Simulation summary

B2GP-PLYP-D3(BJ)//ωB97X-D3(BJ) run on gas-phase dissociative electron attachment e⁻ + SiF3(hmds) → SiF2(hmds) + F⁻, hmds: bis(trimethylsilyl)amido (remark: not checked against measurements) finished: thermodynamic energy threshold E_thr at 0 K = 3.64 eV